{"compound": "SrTiPt₂Ga", "space_group": "I4̄m2, #119", "system": "(001) biaxial strain, ε = -1.5%", "method": "HSE", "density of states N(E) averaged over approximately EF ± 0.2 eV [states/eV per atom]": 0.737, "E(ε) − E(0) [meV atom⁻¹]": 3.440, "⟨σ∥⟩ (tension positive) [GPa]": -1.717}
{"compound": "HfAu₂", "space_group": "I4/mmm, #139", "system": "same cell size and shape as TiAu₂", "method": "TPSS", "density of states N(E) averaged over approximately EF ± 0.2 eV [states/eV per atom]": 0.441, "mean carrier speed at the Fermi energy [10⁵ m/s]": 2.941}
{"compound": "V₃Pd₂", "space_group": "I4/mmm, #139", "method": "revTPSS", "density of states N(E) averaged over approximately EF ± 0.2 eV [states/eV per atom]": 0.908}
{"compound": "Zr₂GaSb₃", "space_group": "P4̄m2, #115", "method": "OFR2", "density of states N(E) averaged over approximately EF ± 0.2 eV [states/eV per atom]": 0.350}
{"compound": "MoCu₃", "space_group": "P4/mmm, #123", "system": "same cell size and shape as TaCu₃", "method": "N12-SX", "density of states N(E) averaged over approximately EF ± 0.2 eV [states/eV per atom]": 0.458, "mean carrier speed at the Fermi energy [10⁵ m/s]": 6.015}
{"compound": "MgGa", "space_group": "Cmcm", "method": "HSE", "density of states N(E) averaged over approximately EF ± 0.2 eV [states/eV per atom]": 0.292, "mean carrier speed at the Fermi energy [10⁵ m/s]": 10.90}
{"compound": "CoSn₂", "space_group": "Fm3̄m, #225", "system": "(001) biaxial strain, ε = +0.5%", "method": "r²SCAN", "density of states N(E) averaged over approximately EF ± 0.2 eV [states/eV per atom]": 0.563, "mean carrier speed at the Fermi energy [10⁵ m/s]": 5.848, "E(ε) − E(0) [meV atom⁻¹]": 0.576, "⟨σ∥⟩ (tension positive) [GPa]": 0.955}
{"compound": "TiNbAl6", "space_group": "Cmmm", "method": "HISS+SOC", "density of states N(E) averaged over approximately EF ± 0.2 eV [states/eV per atom]": 0.221}